Computed values

1. zinc-blende InP [F-43m], Be on In's site next to Sn on In's site, charge 0: r²SCAN (remark: such values missed their lab check, which had only other elements; one k-point can split like atoms by about 0.3 eV) In 3d binding-energy shift from the defect-free crystal in the initial-state approximation (average of 2 atoms 5.4 Å from the defect center) -0.07 eV, initial-state In 3d core-level binding energy shift relative to the pristine crystal for an atom 6.1 Å from the defect center -0.05 eV, initial-state In 3d core-level binding energy shift relative to the pristine crystal for an atom 6.3 Å from the defect center 0.17 eV
2. a free-standing (100) film of 6 cation layers cut from α-PbO2-type (Pbcn) GeO2, indexed on a 4.3 × 5.3 × 4.8 Å cell, with 1 HF taken up on each face per 25 Å² cell: one-shot HSE06 on r2SCAN+rVV10 orbitals and geometries (remark: not checked against measurements; sensitive to the arrangement of H) ionisation energy change ΔIE from the bare film (bulk band-edge reference, two-face average) -0.17 eV
3. cubic boron nitride, Si atom occupying a B lattice site adjacent to a Mg atom occupying a B lattice site, charge +1, spin 1/2, about Cs symmetry, nucleus: Mg with 4 N at 1.82 to 1.85 Å, part of the defect, 1.84 Å from the atom with the most spin: HSE (remark: the isotropic part lacks core polarization) ²⁵Mg Fermi contact term a_iso 4.24 MHz, b(²⁵Mg) = (A∥ − a)/2 -4.10 MHz
4. amorphous In-Ga-Zn oxide (In:Ga:Zn = 1:1:2), O atom (bonded to 1 In, 1 Ga and 1 Zn; 3.00 Å from the defect) at an O vacancy (charge +2; the missing O was bonded to 1 In, 1 Ga and 1 Zn; nearest metals In at 2.2 Å, Ga at 2.3 Å, Zn at 2.4 Å, Zn at 3.2 Å and Zn at 3.3 Å): r²SCAN (remark: not checked against measurements; a learned potential made the glass; without the cell's charged background, about 0.2 eV higher per unit of positive charge; with the core hole its sign may differ) ΔEB(O 1s, initial state) with respect to the pristine-film O average 0.41 eV, initial-state O 1s core-level binding energy shift relative to the same atom in the defect-free structure 0.68 eV
5. a-Si3N4 surface model with 4.3 NH2 sites and 4.3 NH sites per nm², etch step (*N)3SiF + HF(g) + H2O(g) → (*N)2SiF2 + *NH + H2O(g) (HF breaking the Si-N back bond, with H2O as the proton's relay), Si site, starting coordination 1 F (1.61 Å) + 3 N (1.74, 1.74, 1.75 Å), rupture of the 1.74 Å bond, lateral cell area 1.16 nm²: transition-state theory on rev-vdW-DF2//r2SCAN+rVV10 (remark: r2SCAN+rVV10 missed its lab check on barriers; a higher saddle may lie on the way; a lower path may exist; its edge-sharing tetrahedra may be unusually reactive; one patch of a glass that a learned potential made; one site of one small amorphous model; the surface is metastable, as it has a lower form) log₁₀ of the surface reaction rate constant k (s⁻¹) from the adsorbed state at 25 °C -23.4, log₁₀ of the surface reaction rate constant k (s⁻¹) from the adsorbed state at 250 °C -7.5, log₁₀ of the surface reaction rate constant k (s⁻¹) from the adsorbed state at 600 °C 1.1
6. a Si dangling bond (backed by three N) with added OH near the interface of Si3N4 on the polar faces of Al0.25Ga0.75N, 1.0 Å into the amorphous Si3N4 from interface 2, the N face, (000-1), of Al0.25Ga0.75N against Si3N4: r²SCAN (remark: one site in one model; shallow levels aren't counted; a lower structure may be missing) stable charge state for EF from EV to EC in Al0.25Ga0.75N 0.00 e
7. V segregant at the coincidence interface between Mo(110) and β-Si3N4(0001), one impurity atom per 1.05 nm², near-coincidence match of 15:2 surface cells, in-plane rotation 19.5°, misfit accommodated by straining Si3N4 3.6% and 1.5%: RPBE (remark: not checked against measurements; an idealized interface, with no sites tried inside the Si3N4) solute segregation energy to the lowest-energy site from a substitutional site in bulk Mo (negative if bound) -0.25 eV
8. aqueous cleavage of the Si-C bond of SiF3-CH2SiH3 (a cluster model of SiC or SiCO) by OH⁻ with N(CH3)4⁺, 1 M pre-complexed etchant, +3 explicit H2O, associative route: ωB97M-V/SMD//B3LYP-D4 (remark: this method missed its lab check) ΔG‡ component at 25 °C from the electronic energy in vacuum 160.3 kJ/mol, implicit solvation term in ΔG‡ (25 °C) -16.6 kJ/mol, zero-point vibrational energy (ZPVE) contribution to the Gibbs energy of activation at 25 °C -9.6 kJ/mol, thermal enthalpy contribution to the Gibbs free energy of activation at 25 °C -4.5 kJ/mol, activation entropy term −TΔS‡ at 25 °C 10.9 kJ/mol
9. TiSi2(001) (Strukturbericht C54, clean surface), C atom (bonded to H, 2 C and Ru, and to Ti of the surface) of intact adsorbed RuCp2, surface coverage 0.64 nm⁻²: PBEsol ΔSCF on r2SCAN+rVV10 geometries (remark: not checked against measurements; the thin slab distorts; the surface is metastable, as it has a lower form; partly dissociated, with a bond stretched by over 18%; a bond of the surface opens) work-function-corrected C 1s BE shift (adsorbate-free surface Φ added) relative to C bonded to H, 2 C and Ru in gas-phase Ru(C5H5)2 -1.83 eV
10. cassiterite (tin dioxide), N atom occupying an O lattice site adjacent to an Al atom occupying a Sn lattice site, charge +4, C1 symmetry, local vibrational mode: the highest of 6 found about its light atoms: HSE06 at r2SCAN's lattice (remark: its lab check passed, but had no case like this; the defect has a further local mode, which wasn't calculated) wave number within the harmonic approximation 1376 cm^-1
11. SiO2 on strained Si0.75Ge0.25(001), lattice-matched in-plane to Si, Si dangling bond (backed by two Si and one Ge, a model of the Pb1 centre) near the interface, 1.0 Å into the Si0.75Ge0.25 from interface 1, total charge 0, reaction: Si-H → bare Si + H on a nearby anion: r²SCAN (remark: one path at one site in one model; the same calculation in HSE06 missed its lab check) activation barrier in the forward direction 2.80 eV, energy of the transition state relative to the final state 0.30 eV, ΔE = E_final − E_initial 2.50 eV
12. hydroxylated (0001) surface of α-Al2O3 with a bridging OH density of 15.3 nm⁻², reaction O-H* + O-HfCl3* → (O)2HfCl2* + HCl (later ligand exchange; following O-H* + HfCl4 → O-HfCl3* + HCl; the grafted Hf is bonded to one O and two OH of the surface), 1.37 nm² simulation cell: r2SCAN+rVV10 (remark: not checked against measurements) reaction energy including product desorption, at the best site found 1.58 eV
13. zinc blende Al0.67Sc0.33N with Ca on 2.08% of the cation sites and Si on 2.08% of the cation sites, stress-free, one quasi-random Al30Sc16SiCaN48 cell: r2SCAN+rVV10 effective coordination number of aluminum 4.0, average bond length of Al 1.911 angstrom, effective coordination number of scandium 4.0, average bond length of Sc 2.073 angstrom, effective coordination number of calcium 4.0, average bond length of Ca 2.242 angstrom
14. bare m-HfO2(001) surface, F atom (bonded to Hf of the surface) of reacted F2 (split into 2 × F (on Hf)), surface coverage 0.95 nm⁻²: r2SCAN on r2SCAN+rVV10 geometries (remark: the surface is metastable, as it has a lower form; other products may be lower) Bader effective charge of fluorine in the ground state -0.72 e, Bader charge of F with the core hole (hole charge included) 0.03 e, change in adsorbate Bader electron population from the ground state to the core-hole state (overestimates electron transfer) 0.25
15. amorphous In-Ga-Zn oxide (In:Ga:Zn = 1:1:4), O atom (bonded to 1 Ga and 3 Zn; 3.65 Å from the defect) at interstitial H (charge +1; as a hydroxyl; nearest metals Zn at 2.3 Å, Ga at 2.4 Å, Zn at 2.5 Å, Ga at 2.6 Å and Zn at 3.1 Å): r²SCAN (remark: not checked against measurements; a learned potential made the glass; includes a lasting rearrangement of the glass; without the cell's charged background, about 0.2 eV higher per unit of positive charge; with the core hole its sign may differ) ΔEB(O 1s, initial state) with respect to the pristine-film O average 0.27 eV, initial-state O 1s core-level binding energy shift relative to the same atom in the defect-free structure 0.05 eV
16. a-In–Ga–Zn–O with cation ratio In:Ga:Zn = 2:1:2, Ga atom (bonded to 3 O and 1 H; to 4 O without the defect; 1.54 Å from the defect) at an O vacancy holding one H (charge -1; as H on metal; the missing O was bonded to 1 In, 1 Ga and 1 Zn; nearest metals Ga at 1.5 Å, Zn at 1.9 Å, In at 2.0 Å, Zn at 3.4 Å and Zn at 3.7 Å): HSE06 on r2SCAN geometries (remark: such values missed their lab check; a learned potential made the glass; it may ionize in a larger cell; metals trap two of the electrons, and in HSE06 such forms are almost never as stable as charge +1) gallium-71 quadrupolar coupling C_Q -11.7 MHz